Computed values

compound, space group, case, theory, remark, result
AlCo3Mn5Nb3, No. 156, "neutral Nb_Mn center (next to 3 Co, 3 Mn and 6 Nb), supercell of 36 atoms", PBEsol, doubtful, net spin magnetic moment per cell 2.354 Bohr magnetons
2H-barium nickel trioxide, No. 194, "Ir_Ni center, substitution level 1/6", optB88-vdW, -, net spin magnetic moment per cell 1 Bohr magnetons; highest spin magnetic moment among all atomic sites 0.606 Bohr magnetons
Sc2H2ClBr3, No. 156, "S_Br center (site 3 of 3), substitution level 1/12", rVV10, "doubtful: the moment doesn't fit the electron count, so bands are partly filled on this k-mesh", net spin magnetic moment per cell 0.556 Bohr magnetons; highest spin magnetic moment among all atomic sites 0.178 Bohr magnetons
GaNi2AgF8, No. 65, "neutral V_F center (3-fold site), supercell of 24 atoms", r2SCAN, -, net spin magnetic moment per cell 7 Bohr magnetons; highest spin magnetic moment among all atomic sites 1.731 Bohr magnetons
K2MnCl6 (potassium hexachloromanganate(IV)), No. 225, "Se_Cl center, substitution level 1/24", HLE17, "doubtful: the moment doesn't fit the electron count, so bands are partly filled on this k-mesh", net spin magnetic moment per cell 14.04 Bohr magnetons; highest spin magnetic moment among all atomic sites 3.518 Bohr magnetons
FeGaAl, I4mm, "neutral Fe-on-Ga antisite, 27-atom cell", PBEsol, "doubtful: the moment doesn't fit the electron count, so bands are partly filled on this k-mesh", net spin magnetic moment per cell 5.296 Bohr magnetons; highest spin magnetic moment among all atomic sites 2.747 Bohr magnetons
La2CoPtO6, P21/c, "neutral O vacancy (site 2 of 3), 40-atom cell", r2SCAN, -, net spin magnetic moment per cell 12 Bohr magnetons; highest spin magnetic moment among all atomic sites 2.550 Bohr magnetons
geikielite (magnesium titanium trioxide), No. 148, "Hf_Mg center, substitution level 1/8", LDA, -, net spin magnetic moment per cell 2 Bohr magnetons; highest spin magnetic moment among all atomic sites 0.214 Bohr magnetons
Re2S3Te, No. 2, "Cl_S center (site 2 of 3), substitution level 1/18", rVV10, -, net spin magnetic moment per cell 1 Bohr magnetons; highest spin magnetic moment among all atomic sites 0.498 Bohr magnetons
CdAg2SiS3Se, No. 8, "Sb_Se center, substitution level 1/4", LDA, doubtful, net spin magnetic moment per cell 0.493 Bohr magnetons; highest spin magnetic moment among all atomic sites 0.208 Bohr magnetons
Hg4STe3, P-4m2, "Sb substituting for Te (site 2 of 2), 8.33% Sb", SOGGA, doubtful, net spin magnetic moment per cell 0.234 Bohr magnetons; highest spin magnetic moment among all atomic sites 0.034 Bohr magnetons
B-V2O5, C2/c, "Cl substituting for O (site 1 of 3), 10% Cl", TM, -, net spin magnetic moment per cell 1 Bohr magnetons; highest spin magnetic moment among all atomic sites 0.567 Bohr magnetons
GaAgMg2S4, No. 121, "Cl_S center, substitution level 1/16", r2SCAN, doubtful: two programs disagree under PBEsol, net spin magnetic moment per cell 0.997 Bohr magnetons; highest spin magnetic moment among all atomic sites 0.320 Bohr magnetons
FeTi2LaO6, No. 146, "neutral V_Fe center, supercell of 40 atoms", HSE06, -, net spin magnetic moment per cell 10.94 Bohr magnetons; highest spin magnetic moment among all atomic sites 3.676 Bohr magnetons
FeNa2Se2, No. 72, "Cu_Fe center, substitution level 1/6", r2SCAN, not the ground state, net spin magnetic moment per cell 21 Bohr magnetons; highest spin magnetic moment among all atomic sites 3.498 Bohr magnetons
AlSrSiN3, No. 4, "C_N center (next to 1 Al and 2 Si), substitution level 1/24", r2SCAN, -, net spin magnetic moment per cell 1 Bohr magnetons; highest spin magnetic moment among all atomic sites 0.416 Bohr magnetons
α-nickel(II) molybdate, No. 12, "Sb_Ni center (site 2 of 2), substitution level 1/4", PBEsol, -, net spin magnetic moment per cell 5 Bohr magnetons; highest spin magnetic moment among all atomic sites 1.429 Bohr magnetons
Cd7S4Se3, R3, "As substituting for S (site 1 of 2), 1 in 8", HSE06, doubtful, net spin magnetic moment per cell 0.960 Bohr magnetons; highest spin magnetic moment among all atomic sites 0.188 Bohr magnetons
Mo2W2S5Te3, No. 156, "Sb_Te center (site 3 of 3), substitution level 1/9", r2SCAN+D3(BJ), doubtful, net spin magnetic moment per cell 0.250 Bohr magnetons; highest spin magnetic moment among all atomic sites 0.040 Bohr magnetons
GeS2 (germanium disulphide), No. 137, "Co_Ge center, substitution level 1/8", r2SCAN+D3(BJ), "doubtful: the moment doesn't fit the electron count, so bands are partly filled on this k-mesh", net spin magnetic moment per cell 3.219 Bohr magnetons; highest spin magnetic moment among all atomic sites 2.180 Bohr magnetons
CrLa2CaO6, No. 148, "F_O center, substitution level 1/18", HSE06, -, net spin magnetic moment per cell 7 Bohr magnetons; highest spin magnetic moment among all atomic sites 2.288 Bohr magnetons
Mo4WS8Se2, No. 8, "Br_S center (site 4 of 8), substitution level 1/24", SCAN+rVV10, -, net spin magnetic moment per cell 1.003 Bohr magnetons; highest spin magnetic moment among all atomic sites 0.408 Bohr magnetons
Na2SiTeO6, No. 146, "substitutional vanadium impurity at the tellurium site, substitution level 1/4", TASK, -, net spin magnetic moment per cell 0.995 Bohr magnetons; highest spin magnetic moment among all atomic sites 0.173 Bohr magnetons
GaCrV2O6, No. 146, "neutral vanadium on the chromium site, supercell of 40 atoms", AK13, -, net spin magnetic moment per cell 5.002 Bohr magnetons; highest spin magnetic moment among all atomic sites 2.825 Bohr magnetons
V4O3F5, No. 44, "Ti_V center (next to 3 F and 3 O), substitution level 1/12", HISS, -, net spin magnetic moment per cell 26 Bohr magnetons
WAlO4, C2/m, "P substituting for O (site 1 of 3), 12.5% P", r2SCAN, -, net spin magnetic moment per cell 1 Bohr magnetons; highest spin magnetic moment among all atomic sites 0.192 Bohr magnetons
Na2K3RbAs2, No. 156, "neutral H_i center, supercell of 32 atoms", PBEsol+D3, doubtful, net spin magnetic moment per cell 0.398 Bohr magnetons; highest spin magnetic moment among all atomic sites 0.027 Bohr magnetons
Sn3Mg4Ge3O16, No. 156, "neutral V_Mg center (site 2 of 4), supercell of 26 atoms", PBEsol, -, net spin magnetic moment per cell 2 Bohr magnetons; highest spin magnetic moment among all atomic sites 0.330 Bohr magnetons
Mg2SiTe4, No. 121, "Bi_Si center, substitution level 1/8", r2SCAN, -, net spin magnetic moment per cell 1 Bohr magnetons; highest spin magnetic moment among all atomic sites 0.141 Bohr magnetons
Ag3PdSc3O8, No. 12, "neutral V_Ag center (site 2 of 2), supercell of 30 atoms", r2SCAN+D3(BJ), doubtful, net spin magnetic moment per cell 0.471 Bohr magnetons; highest spin magnetic moment among all atomic sites 0.088 Bohr magnetons
Sn2ZrO6, No. 162, "neutral V_Sn center, supercell of 27 atoms", r2SCAN+D3(BJ), -, net spin magnetic moment per cell 4 Bohr magnetons; highest spin magnetic moment among all atomic sites 0.487 Bohr magnetons
AlIn4N5, No. 8, "neutral V_In center (site 2 of 4), supercell of 30 atoms", PBEsol, -, net spin magnetic moment per cell 3 Bohr magnetons; highest spin magnetic moment among all atomic sites 0.549 Bohr magnetons